cubic Ni2GeO4 (Fd-3m, No. 227), chromium substituting for germanium, 1 out of 4 by r2SCAN+rVV10 → calculated widest gap near the Fermi level 1.180 eV, calculated gap between filled and empty levels 1.180 eV
rutile MgF2 (P42/mnm) by evGW0@r2SCAN → calculated widest gap near the Fermi level 12.20 eV, calculated gap between filled and empty levels 12.20 eV [experimental value: band gap 12.0 eV]
γ-InSe (R3m, No. 160) by PBEsol+SOC → calculated widest gap near the Fermi level 0.307 eV, calculated gap between filled and empty levels 0.307 eV [experimental value: band gap 1.25 eV (γ, single crystal, 298 K, PL peak energy, exfoliated multilayer flake about 20 nm thick, photoluminescence)]
half-Heusler TiPtGe (F-43m, No. 216) by DD-RSH-CAM → calculated widest gap near the Fermi level 1.331 eV, calculated gap between filled and empty levels 1.331 eV
chalcopyrite ZnGeP2, palladium substituting for zinc, 1 out of 8 by HSE06 → calculated widest gap near the Fermi level 1.238 eV, calculated gap between filled and empty levels 0.000 eV [experimental value: undoped ZnGeP2 (chalcopyrite, I-42d): band gap 2.2 eV (0 K, direct)]
monoclinic In3Al3P5Sb (Pm, No. 6), gallium substituting for indium (next to 4 P), 1 out of 6 by r2SCAN → calculated widest gap near the Fermi level 0.491 eV, calculated gap between filled and empty levels 0.491 eV
pyrite-type GeN2 by HISS → calculated widest gap near the Fermi level 4.633 eV, calculated gap between filled and empty levels 4.633 eV
orthorhombic Ag2O3 (Fdd2, No. 43), chromium substituting for silver, 1 out of 12 by HSE06 → calculated widest gap near the Fermi level 0.800 eV, calculated gap between filled and empty levels 0.000 eV
monoclinic RbK2TlCl4 (P2/m, No. 10) by r2SCAN → calculated widest gap near the Fermi level 4.577 eV, calculated gap between filled and empty levels 4.577 eV
triclinic Ga3BAs4 (P1, No. 1), mercury substituting for boron, 1 out of 4 by LDA → calculated widest gap near the Fermi level 0.452 eV, calculated gap between filled and empty levels 0.000 eV
alpha-KLuW2O8, neutral lutetium self-interstitial, simulation box of 48 atoms by HSE06 → calculated widest gap near the Fermi level 3.688 eV, calculated gap between filled and empty levels 0.000 eV
orthorhombic Hf2SnGeO8 (Cmm2, No. 35), phosphorus substituting for oxygen (site 4 of 4), 1 out of 32 by DD-PBE0 → calculated widest gap near the Fermi level 3.195 eV, calculated gap between filled and empty levels 3.195 eV, net spin moment of the cell 1 μB, largest spin moment on one atom 0.492 μB